First-principles data

According to r2SCAN+rVV10, K4Sr28Sn11Bi28 (space group P23) has a B0 of 29 GPa.
At the r2SCAN level, Ti₅Cu₄B₈ (space group Immm) shows a B0 of 213 GPa.
At the r2SCAN level, Li₅Sr₂Mg₂O₂F₉ (space group P4mm) shows a B0 of 85 GPa.
According to r2SCAN, GaBO₃ (space group P2₁) has a B0 of 89 GPa.
According to PBEsol, Y₄SiSe₃ (space group R3̄m) has a B0 of 78 GPa.
According to r2SCAN+rVV10, Cs2In2O3 (space group Pnc2) has a B0 of 50 GPa.
At the r2SCAN level, YbOs₃PtSb₁₂ (space group R3̄) shows a B0 of 107 GPa.
At the PBEsol level, CaLa3In2 (space group P4/mmm) shows a B0 of 35 GPa.
At the r2SCAN+U level, Ba₂CuNbO₆ (space group Fm3̄m) shows a B0 of 149 GPa.
According to r2SCAN, ordered MgIn₁.₅Al₀.₅O₄ (space group C2/m) has a B0 of 167 GPa.
According to r2SCAN, Nb₅ReNi₂B₆ (space group Amm2) has a B0 of 284 GPa.
According to r2SCAN, TiSnO₄ (space group I4₁md) has a B0 of 219 GPa.
At the r2SCAN level, RaAu₂SnS₄ (space group I222) shows a B0 of 30 GPa.
At the r2SCAN+rVV10 level, CsK₂P (space group P3̄m1) shows a B0 of 15 GPa.
According to r2SCAN, K₂IrTaO₆ (space group Fm3̄m) has a B0 of 205 GPa.
Experimentally, SiC (F-43m) has a bulk modulus of 224 GPa (β (cubic)). At the r2SCAN level, β-SiC shows a B0 of 227 GPa.
At the r2SCAN+U level, Zn₅Be₄Fe₃Si₆O₂₄ (space group P1) shows a B0 of 143 GPa.
At the r2SCAN+rVV10 level, In4S3 (space group Pnnm) shows a B0 of 36 GPa.
At the r2SCAN level, Sr₂Ca₂As₂O (space group I4/mmm) shows a B0 of 57 GPa.
At the r2SCAN level, HfTa₈Pt₈AuGa₉ (space group P31m) shows a B0 of 186 GPa.
At the r2SCAN level, CaY2S3 (space group P-3m1) shows a B0 of 83 GPa.
At the r2SCAN level, K₂US₄ (space group I4/mmm) shows a B0 of 34 GPa.
At the r2SCAN+U level, Tl₂NiMnO₆ (space group R3) shows a B0 of 148 GPa.
According to r2SCAN, ScNi₂B₂C (space group P4/mmm) has a B0 of 207 GPa.
At the r2SCAN level, Pb4HfTi3O12 (space group I4mm) shows a B0 of 87 GPa.
According to r2SCAN, NbRuSn (space group F4̄3m) has a B0 of 168 GPa.
At the r2SCAN+rVV10 level, CaIr₄Sn₂Sb₁₀ (space group P1) shows a B0 of 109 GPa.
According to r2SCAN, Ba3Al2Sb4 (space group Pnnm) has a B0 of 32 GPa.
At the r2SCAN level, Mg₄B₆O₁₂S (space group I4̄3m) shows a B0 of 176 GPa.
According to r2SCAN, ScPo (space group Fm3̄m) has a B0 of 55 GPa.
According to r2SCAN+rVV10, ordered WSe₁.₅S₀.₅ (space group P6̄m2) has a B0 of 54 GPa.
At the r2SCAN level, VAg₄Au₄ (space group I4/mmm) shows a B0 of 122 GPa.